With DFT-r2SCAN, we obtain for C on O's site with added F near the interface of amorphous Al2O3 on amorphous InGaZnO4 (1.2 Å into the amorphous InGaZnO4 from interface 1) (remark: one site in one model; includes a wider rearrangement of the stack; its depth differs with its charge; not checked against measurements) an energy released on binding a free F atom, with the defect in charge state 0 both before and after of 4.27 eV.
Calculations on an interfacial N dangling bond backed by two Si and one Ga, with F added, in Si3N4 on the polar faces of Al0.25Ga0.75N (d = 1.4 Å into a-Si3N4 from the metal-polar (0001) Al0.25Ga0.75N interface (#1)) with DFT-HSE06 (remark: one site in one model; the site was built around H, so may be tight; a lower structure may be missing; the passivant doesn't stay bonded at the defect; the defect moves or rebonds away from this site; not checked against measurements) yield an energy released on binding a free F atom, with the defect in charge state -1 both before and after of 1.78 eV, an Eb vs. free F atom (EF = Ev + Eg/2 in Al0.25Ga0.75N, > 0 if bound) of 1.78 eV and a binding energy relative to an isolated F atom with the Fermi level at the conduction band minimum of Al0.25Ga0.75N (positive = bound) of 2.80 eV.